## rhombohedral MoKO₂ (space group R-3m)
r2SCAN+U results
max. atomic moment: 1.78 μ_B
saturation magnetization: 0.00 T
energetic preference for ferromagnetism over the lowest-lying alternative ordering: -61.4 meV per magnetic atom

## InAlNbTe5 (space group P2)
r2SCAN+rVV10 results
mean atomic volume: 33.4 A^3/atom

## hexagonal ordered Cs₀.₅Rb₀.₅AgNO₃F (space group P-6m2)
GW (G0W0@r2SCAN) results
calculated band gap: 4.92 eV

## tetragonal Cu₃Ni₂Fe₃ (space group P4/mmm)
r²SCAN results
ΔH_f: -0.02 eV atom⁻¹

## Ti3W4B8 (space group P42mc)
PBEsol results
shear modulus G: 235 GPa
modulus of elasticity: 563 GPa

## monoclinic NiGeWO₆ (space group P2₁/c)
r2SCAN+U results
remark: the magnetic order is undecided
max. atomic moment: 1.69 μ_B
saturation magnetization: 0.00 T
energetic preference for ferromagnetism over the lowest-lying alternative ordering: 0.0 meV per magnetic atom

## monoclinic HfSc₂MnSe₆ (space group P2/c)
r2SCAN+rVV10 results
magnetic moment per atom: 0.00 μB/atom

## orthorhombic Al₆Fe₅ (space group Immm)
r²SCAN results
shear modulus G: 79 GPa
modulus of elasticity: 198 GPa

## orthorhombic YbNaSiO₄ (space group Pnma)
HSE06 results
calculated band gap: 4.88 eV

## orthorhombic InCoCuO₄ (space group Imma)
r2SCAN+U results
ΔH_f: -1.26 eV atom⁻¹

## triclinic ZrFe₂Ag₂O₅ (space group P-1)
r2SCAN+U results
mean atomic volume: 12.2 A^3/atom

## monoclinic SnCu₄Te₄ (space group C2/m)
r²SCAN results
calculated band gap: 0.00 eV